α-cristobalite SiO2(101) with 4.9 single silanols per nm², band of the O-H stretch of hydrogen-bonded OH bonded to Si (the lower in wavenumber of 2 such; one mode per cell) at the reacting site after the step Ru(chd)(CO)3 → Ru(chd)(CO)2* + CO (chd = 1,3-cyclohexadiene), 1.6 nm² cell by GGA-PBEsol (remark: the product may have lower forms) => mean length of the stretching bonds 0.984 Å